- Ti2GeSi in Pmma: r2SCAN+rVV10 mean atomic volume 17.3 Å³/atom
- Hg4Se3Te in R3m: LDA mean atomic volume 29.5 Å³/atom
- CaMgIn2 in Fm-3m: SevenNet-l3i5 (machine-learned potential) mean atomic volume 25.7 Å³/atom
- CaCo2BP in I4mm: LDA mean atomic volume 12.5 Å³/atom